DFT results

Calculations on Y2NiSi2 (space group C2/m, #12) with GGA-PBEsol yield a formation energy per atom of -0.9 eV atom⁻¹.